We ran DFT (PBEsol) on CsCl-type AlIr and found that its atomic volume is 13.4 Å³/atom.

When rhombohedral Ti₂Pt₂GeSi (space group R3m) (+0.8% biaxial strain parallel to (0001)) is calculated with MACE-MPA-0 (machine-learned potential), the atomic volume is 17.7 Å³/atom.

We ran SevenNet-0 (machine-learned potential) on CaCuTiO4 (space group I4mm) and found that its atomic volume is 11.1 Å³/atom.

When monoclinic Co₃Pd₂Si₁₀ (space group C2/m) is calculated with DFT (PBEsol), the atomic volume is 13.7 Å³/atom.

We ran GFN1-xTB (tight binding) on CuAu-ordered Ga₂PAs (-0.8% biaxial strain parallel to (001)) and found that its atomic volume is 23.0 Å³/atom.

We ran DFT-LDA on Mg3Zn3SSe5 (space group Cm) (+2.25% biaxial strain in the (001) plane) and found that its atomic volume is 24.0 Å³/atom.

We ran DFT (PBEsol) on tetragonal magnesium indate (space group I4/mmm) and found that its atomic volume is 11.5 Å³/atom.

When rhombohedral WTiCSi (space group R3m) is calculated with MACE-MPA-0 (machine-learned potential), the atomic volume is 12.9 Å³/atom.